Computed values

At the GGA-PBEsol level, OsK₂Cs₂O₄ in C2/m (remark: without LO-TO splitting) shows a highest-frequency Γ mode without LO–TO splitting of 733 1/cm.
According to GGA-PBEsol, SnTe₅(1 0 0) surface in P2/m (16.4 Å slab) has a WF of 4.98 eV.